{"compound": "S at the (112̄1)[11̄00] symmetric tilt grain boundary in hcp Ru", "system": "substitutional at Ru site, 4.77 solute atoms/nm²", "method": "PBEsol + Landauer transport", "remark": "the same calculation in r2SCAN missed its lab check on pure metals' clean boundaries; may not be converged", "Δγ_GB (specific resistance change from the clean GB) [fΩ m²]": 0.43, "area-specific resistance [fΩ m²]": 0.827, "mean electron reflection probability [%]": 56.4, "G/A (Landauer) [×10¹⁵ S/m²]": 0.6819}
{"compound": "Σ75 (3 4̄ 0)/(2 1̄1 10) asymmetric GB (52.2°) of CsCl-type RhAl with Rh occupying Al sites", "system": "lowest-energy candidate structure, antisites per unit area: 1.5 nm⁻²", "method": "PBEsol + Landauer transport", "remark": "the same calculation in r2SCAN missed its lab check on pure metals' clean boundaries; includes any change in the boundary's own structure", "Δγ_GB (specific resistance change from the clean GB) [fΩ m²]": -0.89}